First-principles data

MnRh₂Zn₆ in C2/m, #12 by DFT-r2SCAN (remark: metallic, and in good metals electrons carry most of the heat) → Pugh's ratio B/G 2.63, speed of longitudinal sound waves 4.75 km/s, transverse elastic wave velocity vt 2.38 km/s, mean acoustic wave velocity 2.67 km/s, Debye temperature θD 332 K, amorphous limit of the lattice thermal conductivity 0.92 W/(m·K)
AgZrTeO₆ in C2/c, #15 by DFT-r2SCAN → mean atomic volume 13.4 Å³/atom